Calculated properties

crystal  symmetry  system  method  remark  result
K₅NaS₃  #189  -  r2SCAN  -  CBM effective mass 0.35 mₑ
Au₃S₂TaTe₂  #35  -2.4% biaxial strain in the (010) plane  SCAN  -  V/N 26 Å³ per atom
AlInP₂Ti₄  #187  -  LDA  doubtful: it includes the strain energy of another functional's geometry  enthalpy of formation -0.8 eV per atom
Al₄AsP₂Sb  #8  +3% uniaxial strain along [010], other dimensions held  PBE  -  direction-averaged hole mass mh (harmonic mean) 0.240 mₑ; energy difference ΔE with respect to the unstrained lattice 7.926 meV atom⁻¹; axial stress under uniaxial loading (tensile positive) 3.534 GPa